Computed values

Au5In in P-62m | r2SCAN meta-GGA (remark: doubtful) | ρ_calc: 16.82 g/cm³
Hf2ReMn3 in R-3m | r²SCAN+SOC (remark: doubtful) | magnetic moment per atom: 0.73 μB per atom
Ca2CdPt4Ge3 in P-4m2 | HSE06 hybrid DFT | D(E) averaged from about 0.2 eV below to about 0.2 eV above EF: 0.392 states/eV per atom
C10H18 in P21/c, at 1 gigapascals | TM (remark: doubtful) | average electron effective mass: 1.86 m_0
LiIn2S3I in Cm, with the lattice vectors of LiIn2Se3I | HSE12s | calculated band gap: 2.31 eV
Ga8As3Sb5 in P3m1 | r2SCAN meta-GGA | volume per atom: 26.6 Å³ per atom
Sc2Si4O11 in P-1, +0.8% uniaxial strain along [100] | DFT-LDA (remark: doubtful) | directionally averaged hole effective mass (harmonic mean): 5.834 m_0
CrIr3 in Pm-3m, strained +0.75% in shear between [110] and [001] | DFT (PBEsol) | magnetic moment per atom: 0.28 μB per atom
MgVBr6 in R-3, (0001) in-plane biaxial strain of -1.5% | PBEsol+DMFT | maximum PM-phase persistent d-shell moment: 1.194 Bohr magnetons | largest equal-time local magnetic moment of any d shell: 1.877 Bohr magnetons | quasiparticle mass enhancement: 2.384
SrBaBi in I4/mmm | DFT (PBEsol) | volume per atom: 39.8 Å³ per atom
TiNbNi2Cd2 in P-3m1 | DFT (PBEsol) | volume per atom: 15.1 Å³ per atom
FeBi2 in I4/mcm, up-down-up-down spin configuration | r2SCAN meta-GGA | magnetic moment per atom: 0.00 μB per atom
Ti4VC2N3 in R3m | PET-OMat-S (machine-learned potential) | volume per atom: 9.7 Å³ per atom
BaTiS4 in C2/c | AM05 | calculated minimum vertical band gap: 1.512 eV
Nb3C2 in Cmcm | DFT-LDA (remark: doubtful: it includes the strain energy of another functional's geometry) | ΔHf: -0.55 eV atom⁻¹
InScB2N4 in I-42m | DD-r²SCANH | calculated minimum vertical band gap: 3.627 eV
Ag3Al5 in Pmmm | r²SCAN+SOC | D(E) averaged from about 0.2 eV below to about 0.2 eV above EF: 0.338 states/eV per atom
C6H8N2O3 in C2/c | DFT-LDA | average electron effective mass: 3.44 m_0
CO2 in R-3c | HSE06+D3 | lowest Γ-point phonon frequency excluding acoustic modes (imaginary reported as negative): 23.34 1/cm
Ag2HgBr2I2 in P1 | optB88-vdW | ΔHf: -0.59 eV atom⁻¹
Ag2Cu2AlInGa2Se4Te4 in C2 | r2SCAN meta-GGA | min. Ag–1NN distance: 2.637 angstrom | d_max from Ag to its first coordination shell: 2.757 angstrom
YGe3 in Cmcm, at 2 GPa | HISS | volume per atom: 19.9 Å³ per atom
Rb2CoF4 in I4/mmm, ferromagnetic (101) planes stacked antiferromagnetically | r2SCAN meta-GGA (remark: doubtful: it includes the strain energy of another functional's geometry) | total energy with respect to the ferromagnetically initialised solution: -369.3 meV per Co atom
BaCuZn2 in Cmcm | DFT (PBEsol) (remark: doubtful: the average over energy may be far from the value at the Fermi level itself, and can even change the other way) | D(E) averaged from about 0.2 eV below to about 0.2 eV above EF: 0.500 states/eV per atom